First-principles data

AlN:Mg,Ti (8.33 and 8.33 cat%, respectively), layered hexagonal structure with the layers fixed flat, εxx = εyy = +1% referred to the wurtzite phase's (0001) plane, one SQS realization, Al40Mg4Ti4N48 / r2SCAN (remark: not checked against measurements) / energy relative to the wurtzite film 256.1 meV per formula unit
GaN:Zn,Zr (8.33 and 8.33 cat%, respectively), layered hexagonal structure with the layers fixed flat, εxx = εyy = 0% referred to the wurtzite phase's (0001) plane, one SQS realization, Ga40Zn4Zr4N48 / HSE06 on r2SCAN+rVV10 geometries (remark: not checked against measurements) / energy relative to the wurtzite film 447.4 meV per formula unit